{"formula": "SiGe (F-43m) with Bi on 6.25% of the Ge sites (1.5×10²¹ cm⁻³)", "case": "ordered alloy, periodic array of neutral dopants, at the undoped r2SCAN lattice, no spin-orbit coupling", "xc": "HSE06 on r²SCAN geometries", "remark": "not checked against measurements; the sampled k-points may miss some valleys", "Fermi level relative to the conduction band minimum of the undoped host at the same electron concentration with a jellium background [eV]": 0.376}
{"formula": "Si3Ge:Te (P-4m2, [Te] = 7.5×10²⁰ cm⁻³, 2.08% of Si sites)", "case": "ordered alloy, periodic array of neutral dopants, site beside 2 Si and 2 Ge, at the undoped r2SCAN lattice, site symmetry mm2, no spin-orbit coupling", "xc": "HSE06 on r²SCAN geometries", "remark": "not checked against measurements; another form is close in energy, and other methods may prefer it", "EF − EC (rigid-band approximation, undoped host at the same electron concentration) [eV]": 0.540, "N(EF) of the undoped host with rigid bands filled to the same electron concentration [per eV per cm³]": 6.8e+21}
{"formula": "Si (Fd-3m) with Sb on 1.56% of the Si sites (7.7×10²⁰ cm⁻³)", "case": "periodic array of neutral dopants, at the undoped r2SCAN lattice, no spin-orbit coupling", "xc": "LAK on r²SCAN geometries", "remark": "not checked against measurements", "EF − EC (rigid-band approximation, undoped host at the same electron concentration) [eV]": 0.233, "N(EF) of the undoped host with rigid bands filled to the same electron concentration [per eV per cm³]": 6.1e+21}
{"formula": "S-doped GaAs (F-43m, 8.1×10²⁰ cm⁻³, 3.7% of As sites substituted)", "case": "neutral dopants on a regular lattice, r2SCAN cell of the dopant-free crystal, SOC off", "xc": "DFT (r2SCAN)", "remark": "not checked against measurements; the Fermi level is uncertain; the sampled k-points may miss some valleys", "EF − E_CBM [eV]": 0.911}
{"formula": "C2/m β-Ga2O3 with 8.33% Hf-for-Ga substitution (3.2×10²¹ dopants per cm³)", "case": "neutral dopant in a periodic supercell, site coordinated by 6 O, undoped r2SCAN lattice parameters, without SOC", "xc": "DFT (r2SCAN)", "remark": "not checked against measurements", "Fermi level relative to the conduction band minimum of the undoped host at the same electron concentration with a jellium background [eV]": 1.909}
{"formula": "SnO2 (P42/mnm) at a substitutional Cl doping level of 8.6×10²⁰/cm³ (1.56% of O positions)", "case": "periodic doping, neutral dopants in a C2v configuration, cell held at the pristine r2SCAN size and shape, no spin-orbit interaction", "xc": "DFT (r2SCAN)", "remark": "not checked against measurements; another form is close in energy, and other methods may prefer it", "Fermi level relative to the conduction band minimum of the undoped host at the same electron concentration with a jellium background [eV]": 1.117}
{"formula": "Te-doped Si (Fd-3m, 3.12 at.% substitutional Te, 1.5×10²¹ cm⁻³)", "case": "neutral dopants on a regular lattice, r2SCAN cell of the dopant-free crystal, SOC off", "xc": "DFT (r2SCAN)", "remark": "not checked against measurements", "EF − EC (rigid-band approximation, undoped host at the same electron concentration) [eV]": 0.520, "N(EF) of the undoped host with rigid bands filled to the same electron concentration [per eV per cm³]": 1e+22}
{"formula": "P-substituted 3C-SiC (F-43m) at a doping level of 1.8×10²¹ atoms/cm³ (3.7% of C lattice positions)", "case": "neutral dopants on a regular lattice, r2SCAN cell of the dopant-free crystal, SOC off", "xc": "HSE06 on r²SCAN geometries", "remark": "not checked against measurements", "EF − E_CBM [eV]": 0.726}
{"formula": "Te-doped Ge (Fd-3m, 3.12 at.% substitutional Te, 1.4×10²¹ cm⁻³)", "case": "neutral dopants in a periodic supercell, undoped r2SCAN lattice parameters, without SOC, CBM taken at L", "xc": "LAK on r²SCAN geometries", "remark": "not checked against measurements; the sampled k-points may miss some valleys", "Fermi level relative to the conduction band minimum of the undoped host at the same electron concentration with a jellium background [eV]": 0.623}
{"formula": "Zr-substituted InGaZnO4 (R3m, 11.1% of the In sublattice, 1.4×10²¹ cm⁻³)", "case": "crystal with separate Ga and Zn layers, neutral dopants in a periodic supercell, undoped r2SCAN lattice parameters, without SOC", "xc": "HSE06 on r²SCAN geometries", "remark": "not checked against measurements", "EF − E_CBM [eV]": 1.315}
{"formula": "1.56 at.% Bi-substituted Ge (Fd-3m, impurity density 6.8×10²⁰ cm⁻³)", "case": "neutral dopants in a periodic supercell, undoped r2SCAN lattice parameters, without SOC, CBM taken at L", "xc": "LAK on r²SCAN geometries", "remark": "not checked against measurements; the sampled k-points may miss some valleys", "EF − E_CBM [eV]": 0.360}
{"formula": "InAs (F-43m) at 6.25% S occupancy of the As site (1.1×10²¹ S atoms per cm³)", "case": "regular array of uncharged dopant atoms, r2SCAN+rVV10-optimized cell of the undoped host, spin-orbit effects omitted", "xc": "HSE06 on r²SCAN geometries", "remark": "not checked against measurements", "EF − EC (rigid-band approximation, undoped host at the same electron concentration) [eV]": 1.501, "N(EF) of the undoped host with rigid bands filled to the same electron concentration [per eV per cm³]": 5e+21}
{"formula": "Ta-substituted InGaZnO4 (R3m, 11.1% of the In sublattice, 1.4×10²¹ cm⁻³)", "case": "crystal with separate Ga and Zn layers, neutral dopants in a periodic supercell, undoped r2SCAN lattice parameters, without SOC", "xc": "HSE06 on r²SCAN geometries", "remark": "not checked against measurements", "EF − E_CBM [eV]": 1.825}